| compound | system | method | remark | E_bind vs. free atom (> 0 if bound) [eV] |
|---|---|---|---|---|
| single Sb adatom on bare Ti-terminated TiN(111) | before reaction with the surface | RPBE | the same calculation in r2SCAN+rVV10 missed its lab check; the program warned about an electronic state; the slab's magnetism may be an artefact | 4.16 |
| a single Zn adatom on Ru(0001) | unreacted with the surface | DFT (PBEsol) | the same calculation in r2SCAN+rVV10 missed its lab check | 1.98 |
| isolated Mn adatom on clean, distorted cubic TaN(100) | before reaction with the surface | RPBE | the same calculation in r2SCAN+rVV10 missed its lab check; rests on an intact structure that is metastable against reacting with the surface; a soft, vacancy-free slab, unlike the real crystal | 1.60 |
| isolated Al adatom on the clean (010) surface of NiSi (space group Pnma, shortest axis b) | surface reaction allowed | RPBE | the same calculation in r2SCAN+rVV10 missed its lab check; may include a change of the surface itself; it reacts with the surface, and a lower structure may well be missing; the thin slab distorts; the surface is metastable, as it has a lower form | 3.80 |
| single W adatom on Si(111), with one CH3 on each top Si atom | before reaction with the surface | rev-vdW-DF2 | the same calculation in r2SCAN+rVV10 missed its lab check; rests on an intact structure that is metastable against reacting with the surface | 0.26 |
| isolated Ag adatom on the bare MgO(100) surface | before reaction with the surface | DFT (PBEsol) | the same calculation in r2SCAN+rVV10 missed its lab check | 0.63 |
| single Mo adatom on Si0.5Ge0.5(100)-(2×1), with one H on each dimer atom | surface reaction allowed | HSE06+D3(BJ)//r2SCAN+rVV10 | the same calculation in r2SCAN+rVV10 missed its lab check; an atom lies within the surface; it reacts with the surface, and a lower structure may well be missing | 2.32 |
| Sb monomer on monolayer MoS2 | before reaction with the surface | rev-vdW-DF2 | the same calculation in r2SCAN+rVV10 missed its lab check | 0.50 |
| single Mo adatom on clean α-MoO3(010) | before reaction with the surface | r2SCAN+rVV10 | this method missed its lab check | 4.82 |
| a single Ru adatom on Ta(110) | unreacted with the surface | r2SCAN+rVV10 | this method missed its lab check | 6.91 |
| single Ti adatom on α-cristobalite SiO2(101) with 4.9 F per nm² | before reaction with the surface | r2SCAN+rVV10 | this method missed its lab check; rests on an intact structure that is metastable against reacting with the surface | 0.25 |
| isolated In adatom on graphene | before reaction with the surface | rev-vdW-DF2 | the same calculation in r2SCAN+rVV10 missed its lab check | 0.90 |